RuV2WO10 [Pmn2_1] was studied in PBE, where its near-Fermi-level density of states (DOS, window half-width ≈ 0.4 eV) equals 0.281 states/eV per atom. HfSnS2Se2 [C2] was studied in PET-OMat-S (machine-learned potential), where its average volume per atom equals 32.9 Å³/atom. Sb substituting for Si (12-fold site) in C49 TiSi2 [Cmcm] (12.5% Sb) was studied in r²SCAN, where its cell parameter a equals 3.588 Å, its unit cell dimension b equals 14.07 Å, its c-axis length equals 3.625 Å, its mean dopant–neighbour distance over the 12 closest atoms equals 2.907 Å and its atomic volume change ΔΩ/Ω_0 equals 7.469 %. ZrTa2Si6 [C222] was studied in PBE, where its calculated bandgap equals 0.00 eV. Phosphorus incorporated on the oxygen sublattice (site 2 of 6) in beta-Bi2Ti4O11 (4.55% P substitution) was studied in PBEsol, where its cell parameter a equals 14.95 Å, its unit cell dimension b equals 3.773 Å, its c-axis length equals 10.50 Å, its mean dopant–neighbour distance over the 2 closest atoms equals 2.405 Å and its atomic volume change ΔΩ/Ω_0 equals 4.598 %. Within PBEsol, the (010) facet of PdNiGeSi [Pmc2_1] (17.7 Å thick film) is found to have a surface energy of 1.85 J/m². CdAsP [I212121] was studied in PBEsol, where its average volume per atom equals 23.1 Å³/atom. The (110) facet of ZB GaAs (10.0 Å thick film) was studied in LDA, where its E_vac − E_VBM equals 5.12 eV. Experiment gives the (110) surface of GaAs (F-43m) an ionisation energy of 5.5 eV (zinc blende, single crystal, (110) face, cleaved in UHV).